Calculated properties

β-silicon nitride, Pd<sub>Si</sub>, charge +1, spin 1/2, about Cs symmetry, nucleus: N with 2 Si at 1.75 Å and 1 Pd at 1.98 Å, 1.98 Å from the atom with the most spin
functional: r2SCAN on HSE06 geometries
C<sub>Q</sub>(¹⁴N): 3.76 MHz
spin-up minus spin-down electron count in the atom's Voronoi cell: 0.142 electrons

wurtzite aluminum nitride, Sr<sub>Al</sub>, charge +2, spin 3/2, about Cs symmetry, nucleus: N with 4 Al at 1.85 to 1.91 Å, 2.78 Å from the atom with the most spin, mean of 2 alike
functional: DD-PBE0 on HSE06 geometries
remark: the ground state is unsure; the sign means little, as η is near 1
C<sub>Q</sub>(¹⁴N): 0.11 MHz